- KTcO<sub>2</sub>F [#123]: r2SCAN+rVV10 ρ<sub>calc</sub> 4.91 g cm⁻³, energy above the convex hull of competing phases 165 meV/atom, cohesive energy of the solid 4.88 eV/atom, DOS at the Fermi level 0.21 per eV per atom